We ran ωB97M-V//ωB97X-D3(BJ) on gaseous HfEtCl (name: chloro(ethyl)hafnium) (remark: the spin-orbit correction may lower a closed shell slightly too much) and found that its proportion of Hf 6s character in the vertically ionised molecular orbital is 55 %, its proportion of Hf 5d character in the vertically ionised molecular orbital is 36 %, its proportion of the orbital vacated on vertical ionisation lying outside the occupied shells of the free atoms is 5 % and its hole-orbital RMS radius (vertical ionisation) is 1.8 Å.
When gaseous HfBr(NMe2) (name: bromo(dimethylamido)hafnium) is calculated with ωB97M-V//ωB97X-D3(BJ) (remark: the spin-orbit correction may lower a closed shell slightly too much), the proportion of Hf 6s character in the vertically ionised molecular orbital is 58 %, the proportion of Hf 5d character in the vertically ionised molecular orbital is 34 %, the proportion of the orbital vacated on vertical ionisation lying outside the occupied shells of the free atoms is 5 % and the hole-orbital RMS radius (vertical ionisation) is 1.8 Å.
We ran ωB97M-V//ωB97X-D3(BJ) on gaseous HfCl(NMe2) (name: chloro(dimethylamido)hafnium) (remark: the spin-orbit correction may lower a closed shell slightly too much) and found that its proportion of Hf 6s character in the vertically ionised molecular orbital is 60 %, its proportion of Hf 5d character in the vertically ionised molecular orbital is 33 %, its proportion of the orbital vacated on vertical ionisation lying outside the occupied shells of the free atoms is 5 % and its hole-orbital RMS radius (vertical ionisation) is 1.8 Å.
We ran ωB97M-V//ωB97X-D3(BJ) on gaseous HfFCl (name: chlorofluorohafnium) and found that its proportion of Hf 6s character in the vertically ionised molecular orbital is 65 %, its proportion of Hf 5d character in the vertically ionised molecular orbital is 28 %, its proportion of the orbital vacated on vertical ionisation lying outside the occupied shells of the free atoms is 5 % and its hole-orbital RMS radius (vertical ionisation) is 1.8 Å.